With r²SCAN+U+rVV10, we obtain for Fe₇Ge₅O₁₈ (space group P1, #1) a computed electronic band gap of 0.78 eV.
With Meep, on r²SCAN, we obtain for La₈Co₃ (space group R3̄, #148) a 193 nm extinction ratio as a wire-grid polarizer of 7.0 dB and a pass-axis transmittance of the wire grid at 193 nm of 24 %.
Calculations on the Ca₃PN(211) surface (space group Pm3̄m, #221) with r²SCAN yield a surface energy σ of 1.08 J m⁻².
Calculations on RaZr6O13 (space group P-1) with r²SCANh yield a computed smallest direct band-gap energy Eg,dir of 5.40 eV, a computed Eg^SOC of 5.34 eV, a crystallographic density Dx of 5.80 g/cc and a formation energy with respect to competing phases of 75 meV atom⁻¹.
With r²SCAN, we obtain for AlTiN₂ (space group P4/mmm, #123) a magnetic moment of 0.00 Bohr magnetons per atom.
With r²SCAN+rVV10, we obtain for the Ba₂BiInS₅(112) surface (space group Cmc2₁, #36) a surface energy σ of 0.70 J m⁻².
Calculations on the CdZn₄O₅(510) surface (space group Cmc2₁, #36) with r²SCAN yield a surface energy σ of 1.06 J m⁻².
With HSE, we obtain for MgZn2S3 (space group Cmc21) a computed electronic band gap of 3.84 eV.
Calculations on the Ca₂GeO₄(202̄1) surface (space group P3̄m1, #164) with r²SCAN yield a surface energy σ of 1.07 J m⁻².
With derived from displacements and Berry phases for the dielectric response (r²SCAN+U), we obtain for Mg₂MnF₆ (space group P3̄1m, #162) an ω_min of the polar optical modes of 144 cm^-1.
With r²SCAN+rVV10, we obtain for LaDyIn₂O₆ (space group Pmn2₁, #31) a lowest optical phonon frequency of 68 cm^-1, a top of the phonon spectrum at Γ with the LO–TO correction applied of 642 cm^-1, a summed width of the hyperbolic frequency windows of 423 cm^-1 and an ω_min of the polar optical modes of 95 cm^-1.
Calculations on InGeSe (space group R3̄m, #166) with r²SCAN+rVV10 yield a κL along c at room temperature (r2SCAN-BTE) of 1.93 W m-1 K-1, a κ-weighted median phonon MFP (r2SCAN, BTE, 300 K) of 94.8 nm, a four-phonon contribution to the total scattering rate of heat-carrying phonons at room temperature (BTE, r2SCAN) of 12.9 % and a ΔκL/κL from natural to isotopically pure composition (r2SCAN+vdW, 300 K) of 4.5 %.